DFT results

At the r2SCAN+rVV10 level, Rb3In2Bi3 [Cmcm] shows a mean Bader charge (Rb) of 0.72 e, a mean Bader charge (In) of 0.19 e and a mean Bader charge (Bi) of -0.85 e.